DFT results

When a two-dimensional crystal of Hf2ZrS2Se4 (C2/m) (number of layers: 2) is calculated with LDA, the electron affinity χ is 5.4 eV.
We ran MACE-MPA-0 (machine-learned potential) on the (100) surface of LaTiGe (P4/nmm) (thickness t = 8.2 Å) and found that its surface energy per unit area is 1.1 J m⁻².
We ran LDA on BaAgSi (P213) and found that its mean density of states in a window of roughly ±0.4 eV centred on EF is 0.510 states/eV per atom.
When P replacing Te in Pt2Te (P63/mmc) (sublattice concentration 1/8) is calculated with r2SCAN, the mean density of states in a window of roughly ±0.4 eV centred on EF is 0.404 states/eV per atom.
When the (100) surface of PtNi6Zn2 (C2/m) (3.8 Å film) is calculated with r2SCAN, the mean nearest-neighbor separation is 2.398 Å, the film thickness t from the outermost nuclear positions is 2.575 Å and the closest atom–atom distance is 2.248 Å.
We ran r2SCAN on the (101) surface of Sr3Au2Sn (P4/mmm) (14.4 Å film) and found that its workfunction is 3.1 eV.
When the (11-20) surface of MgHfAs2 (R-3m) (thickness t = 5.7 Å) is calculated with HSE06, the workfunction is 4.4 eV.
We ran rMS-RPBEl on a neutral Pt self-interstitial in Ti3Pt4Si4 (C2/m) (supercell of 33 atoms) and found that its mean density of states in a window of roughly ±0.4 eV centred on EF is 0.551 states/eV per atom.
When NiAu4Cu5 (P4/mmm) is calculated with PET-OMat-S (machine-learned potential), the GH is 31.10 GPa, the E_VRH is 87.06 GPa, the c11 is 170.2 GPa, the c12 is 127.4 GPa, the c13 is 140.1 GPa and the c33 is 150.7 GPa.
When MnCo3Ru2 (Amm2) is calculated with r2SCAN (remark: doubtful: it includes the strain energy of another functional's geometry), the heat of formation is 0.3 eV/atom.
When Ca4Pd2N (I4/mmm) is calculated with rev-vdW-DF2, the mean density of states in a window of roughly ±0.2 eV centred on EF is 0.495 states/eV per atom.
When Pb4SSe3 (P21/m) is calculated with PBEsol, the GH is 30.83 GPa, the E_VRH is 77.95 GPa, the ν_VRH is 0.264, the aggregate compressional wave velocity VP is 3.423 km s⁻¹ and the S-wave velocity of the polycrystalline material is 1.938 km s⁻¹.
When Ti replacing Ta in D022 TaPd3 (I4/mmm) (sublattice concentration 1/9) is calculated with r2SCAN, the substitutional energy is -0.7 eV.
We ran rev-vdW-DF2 on a two-dimensional crystal of Hf2NbTe2 (I4/mmm) (number of layers: 3) and found that its workfunction is 4.1 eV.
We ran r²SCAN+rVV10 on the (100) surface of Ca2MgPd2 (Immm) (10.8 Å film) and found that its workfunction is 3.2 eV.
When the (010) surface of Mg2FeGa3 (Cmcm) (thickness t = 8.5 Å) is calculated with HSE06 (remark: doubtful: it includes the strain energy of another functional's geometry), the surface energy per unit area is 1.1 J m⁻².
We ran rev-vdW-DF2 on a sheet of Ge2SSe (Pmc21) (3 layers) (remark: doubtful) and found that its electron affinity χ is 4.0 eV.
We ran r²SCAN+rVV10 on vanadium replacing Cu in wurtz-stannite Cu2HgSiS4 (sublattice concentration 1/8) and found that its net spin magnetic moment per cell is 2.074 μB and its maximum site-projected spin moment is 2.291 μB.
When a neutral S-on-Pd antisite defect in PdAgS4 (P2/c) (24-atom supercell, referenced to the pure elements) is calculated with r²SCAN+SOC (remark: doubtful: it includes the strain energy of another functional's geometry), the formation energy E_f is 1.8 eV.
When La3Pt4ZnCd3 (Cm) is calculated with PBEsol, the V/N is 22 A^3/atom.
When SrCaTi2F12 (R-3m) is calculated with DD-RSH-CAM, the calculated band gap is 10.8 eV.
When AlGa3Se6 (Cm) is calculated with HSE06, the V/N is 28 A^3/atom.
When Li2PbMnCl6 (R-3) is calculated with r²SCAN+rVV10, the harmonic mean of the directional hole effective masses is 0.951 m_0 and the maximum site-projected spin moment is 4.546 μB.
When the (100) surface of Pd5In2Ge (Pbam) (thickness t = 14.0 Å) is calculated with PBEsol, the mean density of states in a window of roughly ±0.2 eV centred on EF is 0.383 states/eV per atom.
When the (010) surface of In5NP3As (Cm) (6.1 Å film) is calculated with HISS, the calculated band gap is 1.7 eV.
When a neutral P vacancy (5-fold site) in Sr2Cu4GeP3 (P-4m2) (40-atom supercell, referenced to the pure elements) is calculated with r2SCAN, the formation energy E_f is 2.7 eV.
When As substituting for N (site 1 of 4) in Hf4ZrCN4 (I4mm) (1 in 20) is calculated with PBEsol, the substitutional energy is 5.1 eV.
When CuSeO4 (cupric selenate) (P-1) is calculated with PBEsol, the maximum site-projected spin moment is 0.615 μB. Measurements on CuSeO4 (Pnma) find an ordered moment of 0.9 μB (for Cu, 7.2 K).
We ran PBEsol on the (110) surface of Sc4FeZn3 (P4/mmm) (thickness t = 6.8 Å) and found that its mean density of states in a window of roughly ±0.2 eV centred on EF is 1.120 states/eV per atom, its spin polarisation near the Fermi level is -20.03 % and its maximum site-projected spin moment is 1.245 μB.
We ran MACE-MPA-0 (machine-learned potential) on Ir replacing Pb (site 1 of 2) in Pb3O4 (lead tetroxide) (Pbam) (sublattice concentration 1/12) and found that its substitutional energy is 0.5 eV.
When Te substituting for Br in RbMgSbBr6 (P312) (16.7% Te) is calculated with AM05 (remark: doubtful: the k-mesh, or the interpolation on it, may be too coarse), the net spin magnetic moment per cell is 0.500 μB and the maximum site-projected spin moment is 0.182 μB.
When Br replacing Se (next to 6 Pb) in PbSnSe2 (R-3m) (sublattice concentration 1/16) is calculated with r2SCAN, the calculated HOMO-LUMO gap is 0.000 eV.